Simulation summary

At the DFT (PBEsol) level, Ba-doped polar orthorhombic ZrO2 (Pca2₁) with Ba on 3.12% of cation sites and charge-compensating vacancies on 1.56% of O sites ((001) layer, +1% biaxial strain, one quasi-random Zr31BaO63 structure, lowest polarization-inversion path found with no constraint on the path, 32 formula units) (remark: not checked against measurements) shows a barrier height for polarization switching of 28.3 meV per formula unit.
At the ωB97M-V//ωB97X-D3(BJ) level, gaseous TeF6 (name: tellurium hexafluoride) (remark: not checked against measurements; probably too low, as the hole spreads too widely) shows a vertical IP of 15.71 eV.
According to transition-state theory on rev-vdW-DF2//r2SCAN+rVV10, the reaction Hacac → C5H7O2* + H* (by C-H scission, with further changes of bonds; Hacac = acetylacetone (enol)) on bare C54-TiSi2(001) (1.57 nm² cell, gas at 10 Pa) (remark: this method missed its lab check on sticking probabilities; the slab has a lower form; with estimated vibrations) has a decadic logarithm of the rate coefficient in s⁻¹ for reaction out of the adsorbed state at 250 °C of -0.3.
According to r2SCAN+rVV10, the band of the symmetric N-H stretch of weakly hydrogen-bonded NH2 bonded to Al and Hf (one mode per cell) at the reacting site after the step N-H* + Hf(NEtMe)4 → N-Hf(NEtMe)3* + HNEtMe on AlN(10-10) with 1 ML NH2 atop surface Al and 1 ML H atop surface N (one per site) (in-plane cell area of 0.9 nm²) (remark: not checked against measurements; noisy force constants; the product may have lower forms) has an infrared intensity I⊥ (per cell, field perpendicular to the surface plane) of 1.2 km/mol.
At the transition-state theory on r2SCAN+rVV10 level, H2O adsorbed on a full inhibitor layer of (dimethylamino)trimethylsilane (bound by SiMe3(NMe2) + H* → SiC3H9* + C2H7N; 2.5 per nm²) on a-HfO2 (6.7 OH/nm²) (10 Pa gas pressure, 1.19 nm² cell) (remark: this method missed its lab check on layers' densities and losses; one patch of a glass that a learned potential made) shows a common logarithm of the fraction of sites occupied by the intact molecule at equilibrium at 250 °C, disregarding reactions of -3.0.
According to r2SCAN-D4/SMD//B3LYP-D4 with 12 explicit outer waters, the aqueous equilibrium [Cr(H2O)6]³⁺ + C2H4O7P2⁴⁻ ⇌ [Cr(C2H4O7P2)(H2O)4]⁻ + 2 H2O (ligand, in any protonation state: 1-hydroxyethane-1,1-diphosphonate) (remark: the same calculation in ωB97M-V/SMD missed its lab check; the method's mean absolute error on like measurements is 1.9 log units) has a log K for binding at 25 °C of 21.2.
At the rev-vdW-DF2//r2SCAN+rVV10 level, the reaction O(surface) + 2 HF(g) → 2 F(surface) + H2O(g) on initially bare amorphous InGaZnO4, after replacing 3.4 O per nm² by 2 F each (1.16 nm² cell) (remark: not checked against measurements; a rebuilt layer, which a real surface needn't reach; one patch of a glass that a learned potential made) shows a mean energy change of the reaction on going from zero to this coverage of -1.71 eV and a mean differential reaction energy over the coverage step from 1.7 per nm² to this coverage of -1.66 eV.
At the r2SCAN+rVV10//rev-vdW-DF2 level, MoO* dissociation to Mo* and O* on the Si-terminated Mo5Si3(110) surface (remark: this method puts whole depositions too far uphill) shows a reaction energy relative to isolated adsorbed species, without coadsorbate interactions of 0.09 eV.
According to rev-vdW-DF2//r2SCAN+rVV10, tricarbonyl(trimethylenemethane)ruthenium adsorbed on a full inhibitor layer of butylamine (bound by BuNH2 → C4H10N* + ½ H2; 6.1 per nm²) on bare (111) face of copper (A = 1.48 nm² per cell) (remark: not checked against measurements) has an energy change on adsorption of the intact molecule (negative if bound) of -0.25 eV.
At the transition-state theory on r2SCAN+rVV10 level, the reaction Ru(EtCp)2 → Ru(EtCp)* + EtCp* (Ru(EtCp)2 = bis(ethylcyclopentadienyl)ruthenium) at a full inhibitor layer of butanethiol (bound by BuSH → C4H9S* + ½ H2; 5.9 per nm²) on bare (110) face of molybdenum (10 Pa gas pressure, 1.54 nm² cell) (remark: not checked against measurements; from a constrained structure, not a true saddle; the inhibitors move aside, over an unknown barrier; with estimated vibrations) shows a lg(A/s⁻¹) for the forward reaction of the adsorbed reactant, T = 250 °C of 12.9 and a decadic logarithm of the rate coefficient in s⁻¹ for reaction out of the adsorbed state at 250 °C of -63.7.
At the r2SCAN+rVV10 level, polar orthorhombic (Pca21) ZrO2 ((101) layer biaxially strained by 0%) shows a density of 6.037 g cm⁻³ and an effective polar phonon frequency of 307 1/cm.
At the r2SCAN+rVV10 level, a (001)-oriented polar orthorhombic Hf0.5Zr0.5O2 film (space group Pca2_1) between two short-circuited CoAl(110) electrodes (8 cation planes thick, ordered alloy, CsCl-type CoAl strained to fit the film, abrupt single-domain model, polarization counted from cubic fluorite, at the interface that the polarization points away from) (remark: not checked against measurements; the electrode is strained by up to 6.9%) shows a number of contacts per unit area between film Hf and electrode Co atoms of 5.0 per nm², a smallest interatomic separation between film-side Hf and electrode-side Co of 3.15 angstrom, a mean contact distance d(Hf_film–Co_electrode) of 3.17 angstrom, a number of contacts per unit area between film Zr and electrode Co atoms of 5.0 per nm², a smallest interatomic separation between film-side Zr and electrode-side Co of 3.21 angstrom and a mean contact distance d(Zr_film–Co_electrode) of 3.28 angstrom.
At the r2SCAN+rVV10 level, a short-circuited Rh(111)/Hf0.5Zr0.5O2(111)/Rh(111) capacitor with the film in the ferroelectric Pca2_1 phase (6 cation planes thick, ordered alloy, fcc Rh strained to fit the film, abrupt single-domain model, polarization counted from cubic fluorite, polarized from bottom to top, with one O vacancy just above cation plane 5 from the bottom (by its place in the cubic fluorite), on a site that is fourfold in the bulk, one per 45 Å², neutral cell, planes counted from the interface that the polarization points away from) (remark: not checked against measurements) shows a DOS at the Fermi level in cation layer 1 of 0.055 per eV per cation, a DOS at the Fermi level in cation layer 2 of 0.0033 per eV per cation, a DOS at the Fermi level in cation layer 3 of 0.00019 per eV per cation, a DOS at the Fermi level in cation layer 4 of 0.00043 per eV per cation, a DOS at the Fermi level in cation layer 5 of 0.0054 per eV per cation and a DOS at the Fermi level in cation layer 6 of 0.10 per eV per cation.
According to r2SCAN-D4/SMD//B3LYP-D4 with 12 explicit outer waters, the reaction of [Sr(H2O)9]²⁺ with HPO4²⁻ in water to give [Sr(HPO4)(H2O)7] and 2 H2O (ligand, in any protonation state: phosphate) (remark: the same calculation in ωB97M-V/SMD missed its lab check; the method's mean absolute error on like measurements is 1.9 log units) has a log K for binding at 25 °C of -0.4.
At the one-shot HSE06 on r2SCAN+rVV10 orbitals and geometries level, a free-standing (11-20) film of 7 cation layers cut from α (corundum, R-3c) Ga2O3 (indexed on a 5.0 × 5.0 × 13.4 Å cell, bare) (remark: not checked against measurements; the k-mesh can miss a band edge) shows an electron affinity measured from the bulk EC to the mean of the two surface vacuum levels of 4.56 eV.
According to r2SCAN-D4//ωB97X-D3(BJ), the prereaction complex for WCl5(g) + HOSiH2OSiH2OH(g) → W(OSiH2OSiH2OH)Cl4(g) + HCl(g) (doublet; second reactant: a molecular model of a pair of neighbouring silanols; surface modeled: silica) (remark: not checked against measurements; strong spin-orbit coupling is left out) has a 298 K enthalpy referenced to the isolated reactants of -81.2 kJ/mol.